DFT results

Q: What does DFT-r2SCAN give for PdRhIrS4 (space group Imma)?
A: The reflectance at 450 nm is 45 %, the reflectance at 550 nm is 40 %, the reflectance at 633 nm is 41 % and the reflectance at 650 nm is 40 %.

Q: What does r2SCAN+U give for NiRhO2 (space group Pmmm)?
A: The reflectance at 450 nm is 43 %, the reflectance at 550 nm is 40 %, the reflectance at 633 nm is 42 % and the reflectance at 650 nm is 42 %.

Q: What does DFT-r2SCAN give for Y2Rh2Ir3B4 (space group Fmmm)?
A: The reflectance at 450 nm is 43 %, the reflectance at 550 nm is 52 %, the reflectance at 633 nm is 54 % and the reflectance at 650 nm is 54 %.

Task: estimate the DFT-r2SCAN result for Zr8N7 (space group C2/m).
Answer: reflectance at 450 nm 61 %, reflectance at 550 nm 71 %, reflectance at 633 nm 73 % and reflectance at 650 nm 74 %

Task: estimate the DFT-r2SCAN result for La3InGa2 (space group P4/mmm).
Answer: reflectance at 450 nm 60 %, reflectance at 550 nm 63 %, reflectance at 633 nm 58 % and reflectance at 650 nm 58 %

Task: estimate the DFT-r2SCAN result for Pd8InTe2 (space group C2/m).
Answer: reflectance at 450 nm 56 %, reflectance at 550 nm 61 %, reflectance at 633 nm 63 % and reflectance at 650 nm 63 %

Q: What does DFT-r2SCAN give for Na2ZnGe (space group Cmcm)?
A: The reflectance at 450 nm is 54 %, the reflectance at 550 nm is 54 %, the reflectance at 633 nm is 47 % and the reflectance at 650 nm is 46 %.

Q: What does DFT-r2SCAN give for ZrCu2Zn (space group Fm-3m)?
A: The reflectance at 450 nm is 40 %, the reflectance at 550 nm is 36 %, the reflectance at 633 nm is 51 % and the reflectance at 650 nm is 52 %.

Task: estimate the DFT-r2SCAN result for SrAu2In5 (space group Immm).
Answer: reflectance at 450 nm 70 %, reflectance at 550 nm 71 %, reflectance at 633 nm 72 % and reflectance at 650 nm 72 %

Q: What does DFT-r2SCAN give for V3B4 (space group Immm)?
A: The reflectance at 450 nm is 49 %, the reflectance at 550 nm is 54 %, the reflectance at 633 nm is 55 % and the reflectance at 650 nm is 54 %.

Q: What does DFT-r2SCAN give for HfCoAl2 (space group Cmcm)?
A: The reflectance at 450 nm is 52 %, the reflectance at 550 nm is 53 %, the reflectance at 633 nm is 55 % and the reflectance at 650 nm is 54 %.

Task: estimate the DFT-r2SCAN result for Hf2TiC3 (space group Pnma).
Answer: reflectance at 450 nm 43 %, reflectance at 550 nm 44 %, reflectance at 633 nm 46 % and reflectance at 650 nm 46 %

Task: estimate the DFT-r2SCAN result for ordered LaMg0.5Zn1.5Pt2 (space group P-4m2).
Answer: reflectance at 450 nm 45 %, reflectance at 550 nm 52 %, reflectance at 633 nm 58 % and reflectance at 650 nm 58 %

Task: estimate the DFT-r2SCAN result for BaAg2Al (space group R-3m).
Answer: reflectance at 450 nm 42 %, reflectance at 550 nm 66 %, reflectance at 633 nm 70 % and reflectance at 650 nm 69 %

Q: What does DFT-r2SCAN give for SnVSe2 (space group P-6m2)?
A: The reflectance at 450 nm is 42 %, the reflectance at 550 nm is 45 %, the reflectance at 633 nm is 49 % and the reflectance at 650 nm is 49 %.

Q: What does DFT-r2SCAN give for Ag6Zn2Ga3 (space group R-3m)?
A: The reflectance at 450 nm is 82 %, the reflectance at 550 nm is 84 %, the reflectance at 633 nm is 85 % and the reflectance at 650 nm is 85 %.

Task: estimate the DFT-r2SCAN result for Mo2FeNi3 (space group P63/mmc).
Answer: reflectance at 450 nm 64 %, reflectance at 550 nm 63 %, reflectance at 633 nm 65 % and reflectance at 650 nm 66 %

Task: estimate the r2SCAN+rVV10 result for Ba5Cd2Sb5F (space group Cmcm).
Answer: reflectance at 450 nm 44 %, reflectance at 550 nm 39 %, reflectance at 633 nm 38 % and reflectance at 650 nm 37 %

Task: estimate the DFT-r2SCAN result for Ca5Hg3 (space group I4/mcm).
Answer: reflectance at 450 nm 73 %, reflectance at 550 nm 72 %, reflectance at 633 nm 71 % and reflectance at 650 nm 70 %

Task: estimate the DFT-r2SCAN result for Zr2AlGe3 (space group Amm2).
Answer: reflectance at 450 nm 52 %, reflectance at 550 nm 52 %, reflectance at 633 nm 50 % and reflectance at 650 nm 50 %

Task: estimate the r2SCAN+rVV10 result for Cs3Ag2PdBr9 (space group P-3m1).
Answer: reflectance at 450 nm 8 %, reflectance at 550 nm 18 %, reflectance at 633 nm 38 % and reflectance at 650 nm 38 %

Q: What does DFT-r2SCAN give for SrNiPdAs2 (space group I4/mmm)?
A: The reflectance at 450 nm is 43 %, the reflectance at 550 nm is 45 %, the reflectance at 633 nm is 52 % and the reflectance at 650 nm is 52 %.

Q: What does r2SCAN+rVV10 give for Tl3BiPo (space group P21/m)?
A: The reflectance at 450 nm is 58 %, the reflectance at 550 nm is 56 %, the reflectance at 633 nm is 56 % and the reflectance at 650 nm is 56 %.

Q: What does DFT-r2SCAN give for Ti4AuC2P (space group P-6m2)?
A: The reflectance at 450 nm is 49 %, the reflectance at 550 nm is 43 %, the reflectance at 633 nm is 45 % and the reflectance at 650 nm is 47 %.

Task: estimate the DFT-r2SCAN result for Ir3Pd (space group I4/mmm).
Answer: reflectance at 450 nm 76 %, reflectance at 550 nm 77 %, reflectance at 633 nm 78 % and reflectance at 650 nm 79 %

Q: What does DFT-r2SCAN give for Zr3RhIr2Ga3 (space group P-62m)?
A: The reflectance at 450 nm is 53 %, the reflectance at 550 nm is 52 %, the reflectance at 633 nm is 48 % and the reflectance at 650 nm is 47 %.

Task: estimate the DFT-r2SCAN result for Ti2Nb8Rh (space group C2/m).
Answer: reflectance at 450 nm 56 %, reflectance at 550 nm 59 %, reflectance at 633 nm 65 % and reflectance at 650 nm 66 %

Task: estimate the DFT-r2SCAN result for SrAl2Sn2 (space group I4/mmm).
Answer: reflectance at 450 nm 61 %, reflectance at 550 nm 59 %, reflectance at 633 nm 53 % and reflectance at 650 nm 53 %

Task: estimate the r2SCAN+rVV10 result for RaInSb (space group Pnma).
Answer: reflectance at 450 nm 43 %, reflectance at 550 nm 47 %, reflectance at 633 nm 43 % and reflectance at 650 nm 43 %

Q: What does DFT-r2SCAN give for Y2AgAu4Al3 (space group P-4m2)?
A: The reflectance at 450 nm is 36 %, the reflectance at 550 nm is 61 %, the reflectance at 633 nm is 74 % and the reflectance at 650 nm is 74 %.

Task: estimate the DFT-r2SCAN result for BaTaS3 (space group Pm-3m).
Answer: reflectance at 450 nm 35 %, reflectance at 550 nm 21 %, reflectance at 633 nm 16 % and reflectance at 650 nm 15 %

Task: estimate the DFT-r2SCAN result for Pd5InAs (space group P4/mmm).
Answer: reflectance at 450 nm 58 %, reflectance at 550 nm 66 %, reflectance at 633 nm 65 % and reflectance at 650 nm 64 %